Relaxed structures from a DFT study of P on Ga's site in GaP (F-43m)

They can include metastable forms, forms that only their symmetry keeps from distorting, and reference structures, such as a clean host or a free molecule. Many lattices were held, and may come from another functional. Learned potentials proposed many of the starting structures, and made any amorphous part.

A supercell with the defect (31 Ga and 33 P atoms, charge +1, net moment 1 μB), relaxed in r2SCAN:
64
Lattice="0 0 10.9039 0 10.9039 0 -10.9039 0 0" pbc="T T T"
Ga -8.16 2.676 0.014
Ga -5.396 5.439 0.013
P -4.108 1.386 1.321
P -9.56 1.361 1.361
P -1.362 4.098 1.354
P -9.511 6.79 1.368
P -4.082 6.837 1.361
P -6.818 9.543 1.359
P -1.363 9.544 1.364
P -6.72 4 1.452
Ga -2.732 0.009 2.73
Ga -0.012 2.734 2.718
Ga -2.712 5.482 2.696
Ga -10.891 8.169 2.733
Ga -5.455 8.191 2.72
Ga -8.206 10.895 2.697
P -5.407 2.685 2.767
Ga -8.161 5.439 2.776
P -6.854 1.385 4.067
P -1.369 1.372 4.08
P -9.56 4.092 4.091
P -4.109 4.131 4.066
P -6.814 6.837 4.093
P -1.365 6.816 4.091
P -9.541 9.548 4.092
P -4.094 9.55 4.081
Ga -5.446 0.008 5.444
Ga -0.01 0.005 5.446
Ga -2.732 2.722 5.443
Ga -2.727 8.189 5.445
Ga -8.207 2.756 5.461
Ga -5.48 5.482 5.462
Ga -0.008 5.463 5.459
Ga -8.187 8.188 5.459
P -9.541 1.359 6.807
P -4.094 1.371 6.806
P -6.818 4.094 6.813
P -1.363 4.088 6.812
P -9.539 6.815 6.82
P -4.081 6.816 6.806
P -6.812 9.544 6.812
P -1.363 9.544 6.812
Ga -2.727 0.007 8.167
Ga -10.891 2.718 8.186
Ga -5.455 2.732 8.165
Ga -8.176 5.456 8.185
Ga -2.715 5.464 8.168
Ga -5.438 8.17 8.185
Ga 0 8.183 8.173
Ga -8.187 10.898 8.168
P -6.814 1.359 9.519
P -1.365 1.361 9.54
P -4.082 4.092 9.518
P -1.352 6.816 9.54
P -9.538 9.536 9.541
P -4.081 9.55 9.539
P -9.511 4.083 9.565
P -6.804 6.791 9.565
Ga -2.712 2.757 10.873
Ga -10.891 5.455 10.9
Ga -8.176 8.171 10.9
Ga -2.715 8.188 10.891
Ga -5.48 10.894 10.875
Ga -0.007 10.897 10.894

A supercell with the defect (31 Ga and 33 P atoms, charge +1, net moment 1 μB), relaxed in HSE06:
64
Lattice="0 0 10.9039 0 10.9039 0 -10.9039 0 0" pbc="T T T"
Ga -8.159 2.674 0.015
Ga -5.398 5.438 0.014
P -4.115 1.393 1.327
P -9.56 1.361 1.361
P -1.362 4.098 1.355
P -9.51 6.789 1.368
P -4.083 6.837 1.36
P -6.818 9.543 1.358
P -1.364 9.545 1.364
P -6.714 3.993 1.459
Ga -2.732 0.009 2.73
Ga -0.01 2.734 2.719
Ga -2.714 5.481 2.695
Ga -10.892 8.168 2.732
Ga -5.454 8.191 2.72
Ga -8.205 10.895 2.696
P -5.405 2.684 2.768
Ga -8.159 5.437 2.778
P -6.848 1.393 4.059
P -1.369 1.372 4.08
P -9.56 4.092 4.091
P -4.114 4.125 4.059
P -6.813 6.837 4.092
P -1.366 6.816 4.091
P -9.54 9.546 4.091
P -4.094 9.551 4.081
Ga -5.446 0.009 5.443
Ga -0.007 0.004 5.446
Ga -2.732 2.722 5.443
Ga -2.727 8.188 5.446
Ga -8.204 2.757 5.46
Ga -5.479 5.48 5.461
Ga -0.007 5.462 5.459
Ga -8.186 8.187 5.459
P -9.54 1.36 6.806
P -4.094 1.372 6.805
P -6.818 4.094 6.813
P -1.364 4.088 6.811
P -9.539 6.815 6.819
P -4.082 6.817 6.805
P -6.812 9.545 6.811
P -1.364 9.545 6.812
Ga -2.727 0.007 8.168
Ga -10.891 2.719 8.186
Ga -5.454 2.732 8.166
Ga -8.176 5.455 8.185
Ga -2.716 5.464 8.169
Ga -5.44 8.17 8.186
Ga 0 8.183 8.174
Ga -8.186 10.898 8.168
P -6.814 1.36 9.519
P -1.366 1.361 9.539
P -4.083 4.092 9.519
P -1.353 6.816 9.54
P -9.539 9.537 9.541
P -4.082 9.551 9.539
P -9.51 4.083 9.566
P -6.806 6.791 9.566
Ga -2.714 2.757 10.875
Ga -10.891 5.455 10.9
Ga -8.176 8.171 10.901
Ga -2.716 8.188 10.892
Ga -5.479 10.895 10.876
Ga -0.007 10.898 10.894

A supercell with the defect (31 Ga and 33 P atoms, charge +1, net moment 1 μB), relaxed in PBEsol:
64
Lattice="0 0 10.9039 0 10.9039 0 -10.9039 0 0" pbc="T T T"
Ga -8.164 2.678 0.011
Ga -5.401 5.441 0.011
P -4.112 1.389 1.329
P -9.559 1.362 1.362
P -6.731 4.008 1.444
P -1.361 4.097 1.355
P -9.514 6.793 1.366
P -4.084 6.837 1.36
P -6.817 9.542 1.359
P -1.364 9.545 1.364
Ga -2.73 0.008 2.733
Ga -0.01 2.734 2.719
Ga -2.715 5.479 2.695
Ga -10.892 8.17 2.735
Ga -5.454 8.19 2.721
Ga -8.201 10.897 2.696
P -5.411 2.69 2.762
Ga -8.163 5.441 2.775
P -6.844 1.39 4.062
P -1.365 1.37 4.082
P -9.56 4.092 4.091
P -4.112 4.123 4.062
P -6.814 6.836 4.092
P -1.366 6.815 4.091
P -9.537 9.549 4.092
P -4.091 9.547 4.083
Ga -5.442 0.007 5.445
Ga -0.005 0.003 5.448
Ga -2.731 2.719 5.444
Ga -2.725 8.185 5.447
Ga -8.201 2.757 5.459
Ga -5.479 5.478 5.46
Ga -0.007 5.462 5.458
Ga -8.185 8.187 5.458
P -9.537 1.359 6.805
P -4.092 1.369 6.81
P -6.817 4.093 6.814
P -1.364 4.088 6.811
P -9.539 6.815 6.818
P -4.081 6.814 6.805
P -6.811 9.545 6.811
P -1.362 9.543 6.813
Ga -2.725 0.004 8.171
Ga -10.891 2.716 8.184
Ga -5.454 2.731 8.167
Ga -8.178 5.456 8.183
Ga -2.717 5.462 8.169
Ga -5.437 8.17 8.185
Ga 0 8.182 8.174
Ga -8.185 10.898 8.168
P -6.814 1.36 9.52
P -1.366 1.361 9.541
P -4.083 4.092 9.52
P -1.355 6.816 9.54
P -9.539 9.538 9.541
P -4.081 9.551 9.542
P -9.515 4.085 9.562
P -6.808 6.794 9.562
Ga -2.715 2.757 10.877
Ga -10.894 5.456 10.899
Ga -8.178 8.173 10.9
Ga -2.717 8.187 10.893
Ga -5.479 10.896 10.878
Ga -0.006 10.898 10.895

A supercell with the defect (31 Ga and 33 P atoms, charge +1, net moment 1 μB), relaxed in RPBE:
64
Lattice="0 0 10.9039 0 10.9039 0 -10.9039 0 0" pbc="T T T"
Ga -8.159 2.678 0.016
Ga -5.402 5.436 0.016
P -4.116 1.393 1.329
P -9.56 1.362 1.361
P -1.361 4.097 1.355
P -9.511 6.789 1.369
P -4.084 6.838 1.36
P -6.817 9.542 1.359
P -1.364 9.544 1.365
P -6.718 3.995 1.457
Ga -2.733 0.011 2.728
Ga -0.01 2.733 2.719
Ga -2.715 5.48 2.695
Ga -10.891 8.17 2.734
Ga -5.454 8.191 2.721
Ga -8.202 10.896 2.695
P -5.406 2.682 2.77
Ga -8.159 5.437 2.774
P -6.845 1.393 4.059
P -1.368 1.372 4.08
P -9.56 4.091 4.091
P -4.116 4.123 4.058
P -6.814 6.837 4.092
P -1.367 6.816 4.091
P -9.538 9.55 4.092
P -4.093 9.55 4.081
Ga -5.446 0.009 5.442
Ga -0.008 0.005 5.446
Ga -2.733 2.724 5.441
Ga -2.726 8.188 5.445
Ga -8.202 2.757 5.459
Ga -5.479 5.479 5.461
Ga -0.008 5.463 5.458
Ga -8.187 8.188 5.458
P -9.538 1.359 6.805
P -4.093 1.371 6.805
P -6.817 4.093 6.814
P -1.364 4.087 6.812
P -9.538 6.815 6.819
P -4.081 6.816 6.805
P -6.811 9.544 6.812
P -1.363 9.543 6.812
Ga -2.726 0.007 8.167
Ga -10.89 2.718 8.186
Ga -5.454 2.731 8.165
Ga -8.177 5.455 8.184
Ga -2.716 5.464 8.168
Ga -5.439 8.17 8.186
Ga 0 8.182 8.174
Ga -8.187 10.898 8.168
P -6.814 1.36 9.519
P -1.366 1.361 9.54
P -4.084 4.092 9.518
P -1.353 6.816 9.54
P -9.538 9.537 9.541
P -4.081 9.551 9.54
P -9.511 4.083 9.566
P -6.805 6.79 9.566
Ga -2.715 2.757 10.875
Ga -10.892 5.455 10.9
Ga -8.177 8.171 10.9
Ga -2.716 8.188 10.892
Ga -5.48 10.895 10.877
Ga -0.007 10.898 10.894
